Calculated properties

Formula	Space group	Case	Method	Remark	Result
reaction Ni(EtCp)2* → Ni(EtCp)* + (EtCp)* on Ni/Si-terminated NiSi(111) precovered with 2.6 H per nm²	-	periodic surface cell of 1.54 square nanometres	harmonic transition-state theory on rev-vdW-DF2	this method missed its lab check on clean surfaces' barriers; any barrier to entering the layer is left out; DFT didn't follow the whole path; may be too fast, as any rise to the separated fragments isn't counted	base-10 logarithm of the reaction probability per incident gas molecule at 300 °C, if not blocked by the layer -4.1
neutral Si–N hydrolysis of Si(NH₂)₃-NH₂ (Si3N4 cluster model) in water	-	etchant at 1 mol/L, no additional explicit waters, associative path	ωB97M-V/C-PCM//B3LYP-D4	this method missed its lab check; ωB97M-V's Si-N barriers are far below those from measured etch rates	activation free energy at 25 °C (largest rise from the reactants or any earlier minimum) 108.3 kJ/mol; log10 of the Eyring rate constant per bond (s⁻¹) in pure water at 25 °C -6.2
iPrOH adsorbed on α-cristobalite SiO2(101) with 4.9 F per nm²	-	coverage 0.61 per nm², intact	r²SCAN+rVV10	not checked against measurements	adsorption energy E_ads (negative = exothermic) -0.54 eV
rutile GeO₂	-	copper substitutional on germanium (Cu_Ge), charge -2, spin 1/2, about C2h symmetry, nucleus: Cu with 6 O at 1.95 to 2.05 Å, part of the defect and with the most spin	r²SCAN on HSE06 geometries	transition-metal guests' couplings missed their lab check; much of the isotropic part may be the PAW potential's error; the orbital term is left out, and may be large	isotropic ⁶³Cu HFCC -230 MHz
reaction Rh(acac)(cod)* → Rh(cyclo[CCH2CH2CHCHCH2CH2CH])(acac)* + H* on Rh(211) precovered with 11.2 H per nm²	-	1.78 nm² cell, acac: acetylacetonate, cod: 1,5-cyclooctadiene	RPBE//rev-vdW-DF2	the clean surface was searched harder than the layer; it binds differently on the clean surface; the top lies below the separated reactants or products	change in transition-state energy from the clean surface, with both energies relative to the gas 1.00 eV
monoclinic P21/c ZrO₂ co-doped with Y (6.25%) and Mo (3.12%) on the cation sublattice	-	relaxed lattice parameters and positions (zero stress), one Zr₂₉Y₂MoO₆₄ SQS, no configurational averaging	r²SCAN+rVV10	-	mean BEC of Y 3.99 e; mean BEC of Zr 5.32 e; mean BEC of Mo 6.36 e; mean BEC of O -2.64 e
a-In-Zn-O (cation ratio In:Zn = 1:5)	-	O atom (neighbours Zn at 1.95 Å (which has 4 O), Zn at 1.96 Å (4 O), Zn at 1.96 Å (4 O), Zn at 2.01 Å (4 O)), quenched sample no. 4, free of defects, convolved with a 1 eV broadening function, energies calibrated on the observed peak of ZnO	LAK with a full core hole on r²SCAN geometries	such values missed their lab check; a learned potential made the glass	O K-edge absorption onset at a cross section of 0.25 Mb 532.09 eV; absorption-weighted mean photon energy ⟨E⟩ at the O K edge from 528 to 548 eV 538.54 eV; energy of the 1st of 3 peaks in the oxygen K-edge X-ray absorption spectrum 535.3 eV; hν at the 2nd of 3 O K-edge absorption maxima 543.1 eV; energy of the 3rd of 3 peaks in the O K-edge XAS spectrum 546.4 eV
Ta4N5	I4/m	dissolved K, rich limits set by the pure elements or spontaneous vacancies, ignoring other compounds	RPBE on r²SCAN geometries	not checked against measurements	equilibrium activation energy for diffusion by the interstitial mechanism, relative to its most stable site (Ta-rich limit) 5.01 eV; equilibrium activation energy for diffusion by the interstitial mechanism, relative to its most stable site (N-rich limit) 6.16 eV
ordered Hf₀.₅Zr₀.₅O₂	No. 7	manganese substitutional on hafnium (Mn_Hf), polar orthorhombic phase, Hf and Zr in alternate (001) planes, charge -2, spin 5/2, about C1 symmetry, nucleus: Mn with 6 O at 2.09 to 2.34 Å, part of the defect and with the most spin	hybrid DFT (HSE06)	transition-metal guests' couplings missed their lab check; the orbital term is left out, and may be large	⁵⁵Mn Fermi contact parameter -162 MHz; A_aniso(⁵⁵Mn) (A∥ = A_iso + 2A_aniso) 0.94 MHz
bare tetragonal SrTiO3(001), SrO-ended	-	ordered monolayer of the alcohol C12H26O (R-OH → RO* + H*, R = dodecyl, H* on a surface anion), 3.3 molecules per nm², 1 per cell	rev-vdW-DF2	-	n(gauche) for the tail bonds 0 per cell; average number of bonds between adsorbate and surface, N_b 2 per molecule; mean O_ads–Sr_surf bond length 2.60 Å
amorphous oxide with a metal composition of In:Ga:Zn = 5:1:6	-	O atom (neighbours Zn at 1.95 Å (which has 4 O), Zn at 1.98 Å (4 O), In at 2.13 Å (5 O), Zn at 2.21 Å (4 O); 2.35 Å from the defect) at an O vacancy (charge +2; the missing O was bonded to 2 In and 2 Zn; nearest metals In at 2.2 Å, Zn at 2.5 Å, Zn at 2.5 Å, Zn at 2.9 Å and Zn at 3.2 Å), 1 eV broadening, energies calibrated against the measured ZnO peak	LAK with a full core hole on r²SCAN geometries	not checked against measurements; a learned potential made the glass; includes a lasting rearrangement of the glass	maximum cross-section σ_max of the 1st of 2 O K-edge absorption peaks 1.37 Mb; O K-edge XAS intensity at the top of peak 2 of 2 (as a cross section) 0.48 Mb
amorphous In-Ga-Zn oxide (In:Ga:Zn = 1:2:1)	-	In atom (bonded to 6 O; to 5 O without the defect; 2.69 Å from the defect) at interstitial H (charge -1; as a hydroxyl; nearest metals In at 2.7 Å, In at 2.9 Å, Ga at 3.1 Å, Ga at 3.2 Å and In at 3.2 Å)	HSE06 on r²SCAN geometries	such values missed their lab check, which had only other elements; a learned potential made the glass; metals trap two of the electrons, and in HSE06 such forms are almost never as stable as charge +1; includes a lasting rearrangement of the glass	¹¹⁵In quadrupolar coupling constant C_Q -166 MHz